Task: estimate the r²SCAN result for Ti3SiB4 (No. 187).
Answer: bulk modulus 211 GPa

Task: estimate the r2SCAN+rVV10 result for ReCl3 (No. 11).
Answer: bulk modulus 14 GPa

Q: What does r2SCAN+U give for Mg3Cr2O8 (No. 64)?
A: The bulk modulus is 120 GPa.

Q: What does r²SCAN give for Ti2Ga5Ge (Cmmm)?
A: The bulk modulus is 114 GPa.